Computed values

HSE06 + spin-orbit coupling run on As6 Ca5 Ga2 in Pbam, p-type conduction finished: 600 K Seebeck coefficient when doped to 1e+18 carriers per cubic centimeter = 586 μV/K, 600 K Seebeck coefficient when doped to 1e+19 carriers per cubic centimeter = 408 μV/K, 600 K Seebeck coefficient when doped to 1e+20 carriers per cubic centimeter = 211 μV/K, 600 K Seebeck coefficient when doped to 1e+21 carriers per cubic centimeter = 24 μV/K